Simulation summary

Formula & Case & Method & Remark & IR intensity per cell summed over both in-plane directions [km/mol] \\
\hline
α-cristobalite SiO2(101) with 4.9 single silanols per nm² & band of the O-H stretch of weakly hydrogen-bonded OH bonded to Si (the higher in wavenumber of 2 such; 3 modes per cell) at the reacting site before the step O-H* + SiPh(OMe)3 → O-SiPh(OMe)2* + MeOH, 1.6 nm² cell & GGA-PBEsol & not checked against measurements; rough, from few k-points & 1200 \\